[r2SCAN+rVV10] a-SiCN:H (39 at.% H, Si36N22C28H54), reaction Si-N + HBr → Si-Br + H-N of one molecule with one Si-N bond, at one 1.77 Å bond picked for a low transition state, with the attacked Si bonded to 1 H, 1 N and 2 C, and the leaving N to 1 H and 2 Si at angles of 114° and 121° to the bond (remark: the glass is a bond-switching model): zero-point contribution to the precursor-state energy (referenced to the gas-phase molecule and pristine glass) = 0.03 eV, ΔZPE of reaction (vs. free molecule + bare glass) = 0.16 eV
[r2SCAN+rVV10] amorphous-phase MgSiO3, reaction Si-O + H2O → Si-OH + H-O of one molecule with one Si-O bond, one bond selected for low product energy, r = 1.71 Å, CN(attacked Si) = 4 O, CN(leaving O) = 2 Si + 1 Mg, angles to the bond at the leaving atom 112° and 112° (remark: a learned potential made the glass; other bonds change too; counted from a lower form of the glass): zero-point contribution to the precursor-state energy (referenced to the gas-phase molecule and pristine glass) = 0.15 eV, ZPE(TS) − ZPE(free gas) − ZPE(empty glass) = 0.05 eV, ΔZPE of reaction (vs. free molecule + bare glass) = 0.11 eV
[r2SCAN+rVV10] porous organosilicate glass (SiCOH) with two methyl groups to three Si (modelled as Si27C18O45H54), reaction Si-O + H2O → Si-OH + H-O of one molecule with one Si-O bond, at one 1.61 Å bond picked for a low transition state, with the attacked Si bonded to 4 O, and the leaving O to 2 Si at an angle of 148° to the bond (remark: the glass is a bond-switching model): zero-point contribution to the precursor-state energy (referenced to the gas-phase molecule and pristine glass) = 0.08 eV, ZPE(TS) − ZPE(free gas) − ZPE(empty glass) = -0.01 eV, ΔZPE of reaction (vs. free molecule + bare glass) = 0.11 eV
[r2SCAN+rVV10] amorphous-phase Al2SiO5, reaction Si-O + H2O → Si-OH + H-O of one molecule with one Si-O bond, at a typical Si–O–Si linkage of 137°, breaking bond 1.6 Å, target Si bonded to 4 O, leaving O to 2 Si (remark: a learned potential made the glass; other bonds change too): zero-point contribution to the precursor-state energy (referenced to the gas-phase molecule and pristine glass) = 0.12 eV
[r2SCAN+rVV10] hydrogenated silicon-rich silicon nitride (SRN, a-SiN:H, H atomic fraction 13%) represented by Si52N56H16, reaction Si-N + H2O → Si-OH + H-N of one molecule with one Si-N bond, attack on Si with 3 N and 1 Si neighbours at one 1.78 Å bond chosen for a low-lying transition state, the departing N joined to 3 Si at 103° and 113° to the bond (remark: the glass is a bond-switching model): zero-point contribution to the precursor-state energy (referenced to the gas-phase molecule and pristine glass) = 0.11 eV, ZPE(TS) − ZPE(free gas) − ZPE(empty glass) = -0.01 eV, ΔZPE of reaction (vs. free molecule + bare glass) = 0.12 eV
[r2SCAN+rVV10] borophosphosilicate glass (Si28B6P4O75, B:P:Si = 3:2:14), reaction Si-O + H2 → Si-H + H-O of one molecule with one Si-O bond, for cleavage of one 1.6 Å bond selected for a low transition-state energy, where the attacked Si has 4 O neighbors and the departing O has 2 Si neighbors, with an Si–O–Si angle of 149° (remark: the glass is a bond-switching model): zero-point contribution to the precursor-state energy (referenced to the gas-phase molecule and pristine glass) = 0.13 eV, ΔZPE of reaction (vs. free molecule + bare glass) = 0.25 eV
[r2SCAN+rVV10] amorphous HfO2, reaction Hf-O + NH3 → Hf-NH2 + H-O of one molecule with one Hf-O bond, at one 2.25 Å bond picked as typical, with the attacked Hf bonded to 6 O, and the leaving O to 3 Hf at angles of 106° and 140° to the bond (remark: a learned potential made the glass; other bonds change too): zero-point contribution to the precursor-state energy (referenced to the gas-phase molecule and pristine glass) = 0.16 eV
[r2SCAN+rVV10] amorphous-phase HfSiO4, reaction Hf-O + NH3 → Hf-NH2 + H-O of one molecule with one Hf-O bond, attack at Hf 6-fold coordinated by O, leaving O 2-fold coordinated by Hf with a 107° bond angle, one 1.97 Å bond chosen for low TS and product energies (remark: a learned potential made the glass; other bonds change too): zero-point contribution to the precursor-state energy (referenced to the gas-phase molecule and pristine glass) = 0.14 eV
[r2SCAN+rVV10] hydrogenated amorphous silicon, with 10% H (modelled as H12Si108), reaction Si-H + H2O → Si-OH + H2 of one molecule with one Si-H bond, at one 1.5 Å bond picked as typical, with the attacked Si bonded to 2 H and 2 Si, and the leaving H to 1 Si (remark: a learned potential made the glass; some cells of the glass have a lower form): zero-point contribution to the precursor-state energy (referenced to the gas-phase molecule and pristine glass) = 0.07 eV, ZPE(TS) − ZPE(free gas) − ZPE(empty glass) = -0.06 eV, zero-point vibrational energy correction to ΔE_rxn (from the separated molecule and glass, by-product taken out to the gas phase) = -0.15 eV
[r2SCAN+rVV10] amorphous-phase TiO2, reaction Ti-O + H2 → Ti-H + H-O of one molecule with one Ti-O bond, for one 1.87 Å Ti–O bond chosen for its low-energy transition state, attacked Ti coordinated by 5 O, leaving O by 3 Ti, Ti–O–Ti angles 101° and 124° to that bond (remark: a learned potential made the glass; other bonds change too): zero-point contribution to the precursor-state energy (referenced to the gas-phase molecule and pristine glass) = 0.22 eV
[r2SCAN+rVV10] hydrogenated amorphous silicon nitride (a-SiN:H, 20 at.% H, Si44N62H26 supercell), reaction Si-N + H2S → Si-SH + H-N of one molecule with one Si-N bond, bond selected as typical, Si–N distance 1.75 Å, first shell of 4 N for the attacked Si and 3 Si for the leaving N, Si–N–Si angles involving the bond 112°, 124° (remark: the glass is a bond-switching model): zero-point contribution to the precursor-state energy (referenced to the gas-phase molecule and pristine glass) = 0.15 eV
[r2SCAN+rVV10] normal-density amorphous SiO2 generated by bond switching, reaction Si-O + H2O → Si-OH + H-O of one molecule with one Si-O bond, at a typical Si–O–Si linkage of 157°, breaking bond 1.62 Å, target Si bonded to 4 O, leaving O to 2 Si (remark: the glass is a bond-switching model): zero-point contribution to the precursor-state energy (referenced to the gas-phase molecule and pristine glass) = 0.09 eV, ΔZPE of reaction (vs. free molecule + bare glass) = 0.14 eV
[r2SCAN+rVV10] hydrogenated amorphous silicon carbonitride (SiCN:H) with 21% H (modelled as Si46N32C26H28), reaction Si-H + NH3 → Si-NH2 + H2 of one molecule with one Si-H bond, at one 1.49 Å bond picked as typical, with the attacked Si bonded to 1 H, 1 N and 2 C, and the leaving H to 1 Si (remark: the glass is a bond-switching model; other bonds change too; this glass's gap and easiest reactions may be those of defects): zero-point contribution to the precursor-state energy (referenced to the gas-phase molecule and pristine glass) = 0.12 eV, zero-point vibrational energy correction to ΔE_rxn (from the separated molecule and glass, by-product taken out to the gas phase) = -0.17 eV
[r2SCAN+rVV10] amorphous-phase As2Se3, reaction As-As + H2O → As-OH + H-As of one molecule with one As-As bond, at one 2.52 Å bond picked for a low transition state, with the attacked As bonded to 2 Se and 1 As, and the leaving As to 2 Se and 1 As at angles of 86° and 96° to the bond (remark: a learned potential made the glass; includes a lasting rearrangement of the glass): zero-point contribution to the precursor-state energy (referenced to the gas-phase molecule and pristine glass) = 0.06 eV
[r2SCAN+rVV10] amorphous-phase Si2N2O, reaction Si-N + H2 → Si-H + H-N of one molecule with one Si-N bond, single representative site, d(Si–N) = 1.75 Å, attacked Si coordination: 1 O + 3 N, leaving N coordination: 3 Si, ∠Si–N–Si = 119° and 132° to the breaking bond (remark: a learned potential made the glass): zero-point contribution to the precursor-state energy (referenced to the gas-phase molecule and pristine glass) = 0.15 eV, ΔZPE of reaction (vs. free molecule + bare glass) = 0.30 eV
[r2SCAN+rVV10] amorphous-phase Zn2SiO4, reaction Zn-O + H2O → Zn-OH + H-O of one molecule with one Zn-O bond, at one 1.93 Å bond chosen for a low-lying TS, where the attacked Zn has 4 O neighbors and the leaving O has 1 Si and 2 Zn, at 107° and 117° to the bond (remark: a learned potential made the glass; other bonds change too): zero-point contribution to the precursor-state energy (referenced to the gas-phase molecule and pristine glass) = 0.14 eV
[r2SCAN+rVV10] CH2-bridged OSG (SiCOH) with CH2 at 25% of the bridging sites (modeled as Si32C16O48H32), reaction Si-C + HCl → Si-Cl + H-C of one molecule with one Si-C bond, one representative site, d(Si–C) = 1.84 Å, attacked Si bound to 3 O + 1 C, leaving C to 2 H + 2 Si, ∠Si–C–X = 105°, 106°, 132° (remark: the glass is a bond-switching model): zero-point contribution to the precursor-state energy (referenced to the gas-phase molecule and pristine glass) = 0.04 eV, ZPE(TS) − ZPE(free gas) − ZPE(empty glass) = 0.10 eV, ΔZPE of reaction (vs. free molecule + bare glass) = 0.17 eV
[r2SCAN+rVV10] organosilicate glass (SiCOH) with one methyl group to each Si (modelled as Si22C22O33H66), reaction Si-CH3 + H2 → Si-H + CH4 of one molecule with one Si-CH3 bond, at one 1.85 Å bond picked for a low transition state, with the attacked Si bonded to 2 O and 2 C, and the leaving C to 3 H and 1 Si at angles of 111°, 111° and 113° to the bond (remark: the glass is a bond-switching model): zero-point contribution to the precursor-state energy (referenced to the gas-phase molecule and pristine glass) = 0.04 eV, zero-point vibrational energy correction to ΔE_rxn (from the separated molecule and glass, by-product taken out to the gas phase) = 0.19 eV
[r2SCAN+rVV10] hydrogenated amorphous silicon carbide (SiC:H) with 42% H (modelled as Si40C44H60), reaction Si-H + HF → Si-F + H2 of one molecule with one Si-H bond, at one 1.48 Å bond picked as typical, with the attacked Si bonded to 1 H and 3 C, and the leaving H to 1 Si (remark: the glass is a bond-switching model): zero-point contribution to the precursor-state energy (referenced to the gas-phase molecule and pristine glass) = 0.05 eV, ZPE(TS) − ZPE(free gas) − ZPE(empty glass) = -0.02 eV, zero-point vibrational energy correction to ΔE_rxn (from the separated molecule and glass, by-product taken out to the gas phase) = -0.15 eV
[r2SCAN+rVV10] amorphous phosphosilicate with a 1:8 phosphorus-to-silicon atom ratio (represented by Si32P4O74), reaction Si-O + HBr → Si-Br + H-O of one molecule with one Si-O bond, at a typical Si–O–Si linkage of 158°, breaking bond 1.61 Å, target Si bonded to 4 O, leaving O to 2 Si (remark: the glass is a bond-switching model): zero-point contribution to the precursor-state energy (referenced to the gas-phase molecule and pristine glass) = 0.06 eV, ZPE(TS) − ZPE(free gas) − ZPE(empty glass) = 0.11 eV, ΔZPE of reaction (vs. free molecule + bare glass) = 0.14 eV
[r2SCAN+rVV10] fluorinated silica glass (SiOF) at 7 at.% F (simulated as Si36F8O68), reaction Si-F + H2 → Si-H + HF of one molecule with one Si-F bond, one 1.58 Å bond sampled as typical, leaving F initially bonded to 1 Si, attacked Si lying 1.58 Å from its F neighbour and 1.60, 1.61 and 1.61 Å from its three O neighbours (remark: the glass is a bond-switching model): zero-point contribution to the precursor-state energy (referenced to the gas-phase molecule and pristine glass) = 0.05 eV, ZPE(TS) − ZPE(free gas) − ZPE(empty glass) = 0.14 eV, zero-point vibrational energy correction to ΔE_rxn (from the separated molecule and glass, by-product taken out to the gas phase) = 0.15 eV
[r2SCAN+rVV10] amorphous-phase Al2O3, reaction Al-O + NH3 → Al-NH2 + H-O of one molecule with one Al-O bond, for one 1.88 Å Al–O bond chosen for its low-energy transition state, attacked Al coordinated by 5 O, leaving O by 3 Al, Al–O–Al angles 94° and 131° to that bond (remark: a learned potential made the glass; other bonds change too): zero-point contribution to the precursor-state energy (referenced to the gas-phase molecule and pristine glass) = 0.17 eV
[r2SCAN+rVV10] boron-doped amorphous silica (4 B per 15 Si, Si30B8O72 supercell), reaction B-O + H2O → B-OH + H-O of one molecule with one B-O bond, for cleavage of one typical 1.36 Å bond between the B under attack (bound to 3 O) and the departing O (bound to 1 B and 1 Si, bond angle 150°) (remark: the glass is a bond-switching model): zero-point contribution to the precursor-state energy (referenced to the gas-phase molecule and pristine glass) = 0.12 eV, ZPE(TS) − ZPE(free gas) − ZPE(empty glass) = -0.01 eV, ΔZPE of reaction (vs. free molecule + bare glass) = 0.12 eV
[r2SCAN+rVV10] amorphous-phase CaMgSi2O6, reaction Si-O + H2O → Si-OH + H-O of one molecule with one Si-O bond, at a representative 1.68 Å Si–O bond, with the attacked Si coordinated by 4 O, and the leaving O by 2 Si and 1 Ca at 89° and 124° to that bond (remark: a learned potential made the glass; other bonds change too; includes a lasting rearrangement of the glass): zero-point contribution to the precursor-state energy (referenced to the gas-phase molecule and pristine glass) = 0.15 eV, ZPE(TS) − ZPE(free gas) − ZPE(empty glass) = 0.02 eV, ΔZPE of reaction (vs. free molecule + bare glass) = 0.13 eV
[r2SCAN+rVV10] amorphous-phase InGaZnO4, reaction Ga-O + H2 → Ga-H + H-O of one molecule with one Ga-O bond, at one 1.86 Å bond picked as typical, with the attacked Ga bonded to 4 O, and the leaving O to 2 Ga, 1 Zn and 1 In at angles of 83°, 98° and 116° to the bond (remark: a learned potential made the glass): zero-point contribution to the precursor-state energy (referenced to the gas-phase molecule and pristine glass) = 0.21 eV
[r2SCAN+rVV10] SiBCN glass (H atomic fraction 8%, model stoichiometry Si28B24N54C8H10), reaction Si-C + NH3 → Si-NH2 + H-C of one molecule with one Si-C bond, one representative site, d(Si–C) = 1.81 Å, attacked Si bound to 2 N + 2 C, leaving C to 2 B + 2 Si, ∠Si–C–X = 81°, 104°, 132° (remark: the glass is a bond-switching model; this glass's gap and easiest reactions may be those of defects): zero-point contribution to the precursor-state energy (referenced to the gas-phase molecule and pristine glass) = 0.06 eV
[r2SCAN+rVV10] amorphous-phase Si4O5N2, reaction Si-O + HF → Si-F + H-O of one molecule with one Si-O bond, at a typical Si–O–Si linkage of 131°, breaking bond 1.62 Å, target Si bonded to 4 O, leaving O to 2 Si (remark: a learned potential made the glass): zero-point contribution to the precursor-state energy (referenced to the gas-phase molecule and pristine glass) = 0.06 eV, ZPE(TS) − ZPE(free gas) − ZPE(empty glass) = 0.03 eV, ΔZPE of reaction (vs. free molecule + bare glass) = 0.11 eV
[r2SCAN+rVV10] amorphous Na2Si2O5, reaction Na-O + H2O → Na-OH + H-O of one molecule with one Na-O bond, at one 2.33 Å bond picked as typical, with the attacked Na bonded to 5 O, and the leaving O to 1 Si and 3 Na at angles of 94°, 101° and 113° to the bond (remark: a learned potential made the glass; other bonds change too): zero-point contribution to the precursor-state energy (referenced to the gas-phase molecule and pristine glass) = 0.11 eV
[r2SCAN+rVV10] H-free amorphous silicon oxycarbide with 9 at.% C (Si42C10O64 model), reaction Si-O + HCl → Si-Cl + H-O of one molecule with one Si-O bond, for one representative 1.67 Å Si–O bond, attacked Si coordinated by 3 O and 1 C, leaving O by 2 Si, Si–O–Si angle 131° (remark: the glass is a bond-switching model): zero-point contribution to the precursor-state energy (referenced to the gas-phase molecule and pristine glass) = 0.05 eV, ZPE(TS) − ZPE(free gas) − ZPE(empty glass) = 0.10 eV, ΔZPE of reaction (vs. free molecule + bare glass) = 0.17 eV
[r2SCAN+rVV10] amorphous Hf2Si2O5N2, reaction Si-N + H2O → Si-OH + H-N of one molecule with one Si-N bond, at one 1.69 Å bond picked for a low transition state, with the attacked Si bonded to 3 O and 1 N, and the leaving N to 1 Si and 3 Hf at angles of 95°, 97° and 138° to the bond (remark: a learned potential made the glass; other bonds change too): zero-point contribution to the precursor-state energy (referenced to the gas-phase molecule and pristine glass) = 0.12 eV
[r2SCAN+rVV10] amorphous-phase GeO2, reaction Ge-O + HF → Ge-F + H-O of one molecule with one Ge-O bond, at one 1.76 Å bond picked as typical, with the attacked Ge bonded to O at 1.75, O at 1.76, O at 1.77 and O at 1.77 Å, and the leaving O to 2 Ge at an angle of 126° to the bond (remark: a learned potential made the glass): zero-point contribution to the precursor-state energy (referenced to the gas-phase molecule and pristine glass) = 0.07 eV
[r2SCAN+rVV10] amorphous SiO2 containing one OH for every six silicon atoms (simulated as Si36O75H6), reaction Si-OH + HCl → Si-Cl + H2O of one molecule with one Si-OH bond, for cleavage of one typical Si–O bond of length 1.62 Å, Si center bound to 4 O, departing O bound to 1 H and 1 Si, Si–O–H angle 122° (remark: the glass is a bond-switching model): zero-point contribution to the precursor-state energy (referenced to the gas-phase molecule and pristine glass) = 0.06 eV, zero-point vibrational energy correction to ΔE_rxn (from the separated molecule and glass, by-product taken out to the gas phase) = 0.05 eV